According to PBE+D3(BJ), ordered SnTe₀.₅SSe₀.₅ (Cm) (remark: doubtful: the cell and its end members may not have kept one structure) has a formation energy referenced to the Cm phases of Sn₂S₃Se and Sn₂Te₃Se of 27.88 meV/atom.